Simulation summary

With r²SCAN+rVV10 with PBEsol's Born charges and ε∞, we obtain for anatase TiO2 with 1 Ga for Ti and 1 Cl for O in 16 formula units (lowest arrangement found, stress-free, space group P1, the ideal anatase cell's axes a ≤ b, single domain at 0 K and fixed strain) (remark: this method missed its lab check; the cell is polar, so this may be a frozen ferroelectric's response) an isotropic average of the static dielectric tensor of 44.5, a static dielectric constant ε0 in the a direction of 48.5, a static dielectric constant along b of 58.2 and a static relative permittivity along the c axis of 26.6. Calculations on polar orthorhombic ZrO2 (space group 29) with a cation-site Ce fraction of 6.25% ((111) film, biaxial strain ε = +2%, one quasi-random cation arrangement in a Zr30Ce2O64 cell) with PBEsol (remark: not checked against measurements) yield a mean static relative permittivity at constant strain of 30.9, a low-frequency dielectric constant along the growth direction at constant strain of 29.8, a tr(ε∞)/3 of 5.66, a clamped static relative permittivity along a (long axis) of 24.9, a constant-strain static dielectric constant, b-axis component of 33.5 and a clamped static relative permittivity along the polar axis c of 34.3. With LDA, we obtain for a Ruddlesden-Popper Sr3Ti2O7 supercell (2 f.u.) in which Ca replaces 1 of the Sr atoms (stress-free, space group P1, the ideal Ruddlesden-Popper cell's axes a ≤ b, single domain at 0 K and fixed strain) (remark: the same calculation in r2SCAN+rVV10 missed its lab check; the cell is polar, so this may be a frozen ferroelectric's response) an isotropic average of the static dielectric tensor of 75.4, a static dielectric constant ε0 in the a direction of 112, a static dielectric constant along b of 85.8 and a static relative permittivity along the c axis of 28.5. With r²SCAN+rVV10, we obtain for ZrO2:Ni (Pca2₁, 6.25% cation-site substitution, 3.12% of O sites vacant for charge balance) (fully relaxed, single Zr30Ni2O62 SQS) a mean static relative permittivity at constant strain of 26.8, a clamped static relative permittivity along a (long axis) of 20.8, a constant-strain static dielectric constant, b-axis component of 26.0 and a clamped static relative permittivity along the polar axis c of 33.5. Calculations on tetragonal (P42/nmc) Hf0.5Zr0.5O2 with C on 6.25% of the cation sites (stress-free, one quasi-random Hf15Zr15C2O64 cell) with HSE06 (remark: the same calculation in r2SCAN+rVV10 missed its lab check; the tetragonal cell is distorted, and is tetragonal only on average) yield a mean static relative permittivity at constant strain of 27.1, a minimum principal static dielectric constant (clamped, constant strain) of 21.8, an intermediate principal low-frequency dielectric constant at constant strain, ionic plus electronic of 29.1 and a highest principal static relative permittivity at constant strain of 30.5. With r²SCAN+rVV10 with PBEsol's Born charges and ε∞, we obtain for a Ruddlesden-Popper Sr2TiO4 supercell (4 f.u.) in which Ca replaces 2 of the Sr atoms (lowest arrangement found, stress-free, space group Cm, the ideal Ruddlesden-Popper cell's axes a ≤ b, single domain at 0 K and fixed strain) (remark: this method missed its lab check; a very soft mode makes the permittivity uncertain along one axis; its symmetry isn't settled) an isotropic average of the static dielectric tensor of 57.9, a static dielectric constant ε0 in the a direction of 71.1, a static dielectric constant along b of 82.7 and a static relative permittivity along the c axis of 19.8. With PBEsol, we obtain for t-phase Hf0.5Zr0.5O2 (P42/nmc) with 12.5% In (cation-site basis) and 3.12% compensating O vacancies (O-site basis) (fully relaxed, single Hf14Zr14In4O62 SQS) (remark: the same calculation in r2SCAN+rVV10 missed its lab check; the cell is held, and may deform if free; linear only in small fields; functionals disagree widely) a mean static relative permittivity at constant strain of 60.2, a minimum principal static dielectric constant (clamped, constant strain) of 21.6, an intermediate principal low-frequency dielectric constant at constant strain, ionic plus electronic of 70.8 and a highest principal static relative permittivity at constant strain of 88.4. Calculations on Y,Ta-codoped polar orthorhombic Hf0.5Zr0.5O2 (Pca2₁) with 6.25% Y and 6.25% Ta on the cation sites ((001) film, biaxial strain ε = 0%, one quasi-random cation arrangement in a Hf14Zr14Y2Ta2O64 cell) with PBEsol (remark: not checked against measurements) yield a mean static relative permittivity at constant strain of 24.8, a low-frequency dielectric constant along the growth direction at constant strain of 25.1, a tr(ε∞)/3 of 5.34, a clamped static relative permittivity along a (long axis) of 21.8, a constant-strain static dielectric constant, b-axis component of 27.6 and a clamped static relative permittivity along the polar axis c of 25.1. Calculations on TiO2 in the anatase structure ((100) film at +2% biaxial strain, space group Imma, the ideal anatase cell's axes, single domain at 0 K and fixed strain) with PBEsol (remark: the same calculation in r2SCAN+rVV10 missed its lab check) yield an isotropic average of the static dielectric tensor of 62.1, a static εr perpendicular to the film surface of 51.8, a static dielectric constant ε0 in the a direction of 51.8, a static dielectric constant along b of 104 and a static relative permittivity along the c axis of 30.3. With r2SCAN, we obtain for polar orthorhombic (Pca21) Hf0.5Zr0.5O2 with Mg on 3.12% of the cation sites and compensating vacancies on 1.56% of the O sites ((111) film at +3% biaxial strain, one quasi-random Zr16Hf15MgO63 cell) (remark: not checked against measurements) a mean static relative permittivity at constant strain of 29.5, a low-frequency dielectric constant along the growth direction at constant strain of 26.8, a tr(ε∞)/3 of 4.77, a clamped static relative permittivity along a (long axis) of 21.5, a constant-strain static dielectric constant, b-axis component of 32.3 and a clamped static relative permittivity along the polar axis c of 34.8. Calculations on ZrO2:Ba (Pca2₁, 6.25% cation-site substitution, 3.12% of O sites vacant for charge balance) ((111) film, biaxial strain ε = +2%, one quasi-random cation arrangement in a Zr30Ba2O62 cell) with LDA (remark: not checked against measurements; the polar phase is strongly distorted) yield a mean static relative permittivity at constant strain of 30.7, a low-frequency dielectric constant along the growth direction at constant strain of 29.6, a tr(ε∞)/3 of 5.40, a clamped static relative permittivity along a (long axis) of 24.6, a constant-strain static dielectric constant, b-axis component of 29.8 and a clamped static relative permittivity along the polar axis c of 37.9. Calculations on Hf0.5Zr0.5O2:Sc (Pca2₁, 6.25% cation-site substitution, 1.56% of O sites vacant for charge balance) ((111) film, biaxial strain ε = 0%, one quasi-random cation arrangement in a Hf15Zr15Sc2O63 cell) with r²SCAN+rVV10 (remark: not checked against measurements) yield a mean static relative permittivity at constant strain of 22.7, a low-frequency dielectric constant along the growth direction at constant strain of 22.4, a tr(ε∞)/3 of 4.85, a clamped static relative permittivity along a (long axis) of 19.8, a constant-strain static dielectric constant, b-axis component of 23.9 and a clamped static relative permittivity along the polar axis c of 24.4.